compound	symmetry	case	functional	remark	volume [Å^3/atom]
H<sub>2</sub>Cd<sub>2</sub>O<sub>3</sub>	P-3m1, #164	-	BEEF-vdW	-	12
B<sub>2</sub>AsSb	R3m, #160	(0001) plane strained biaxially by +1.6%	WC	-	17
CuIn2AsSe2	I-4m2	-	SOGGA	-	25
AuAg	R-3m, #166	-	r²SCAN+D3(BJ)-ATM+SOC	-	17
PdAg	Fd-3m, #227	-	EAM (force field)	-	16
NbNi2Ga	P4/mmm	-	DFT-LDA	-	12
Ga<sub>3</sub>BN<sub>3</sub>As	P3m1, #156	-	GGA-PBEsol	-	12
VRu<sub>2</sub>Cd	Fm-3m, #225	under an applied pressure of 10 GPa	MS2	-	14
Pt<sub>2</sub>HfGe<sub>2</sub>	I4/mmm, #139	-	r2SCAN meta-GGA	-	17
VPdGe	P-62m, #189	-	r2SCAN meta-GGA	not the ground state	15
Ba<sub>3</sub>La	Cmmm, #65	-	HISS	-	58
MgCuInTe<sub>2</sub>S	Cm, #8	-	HISS	-	28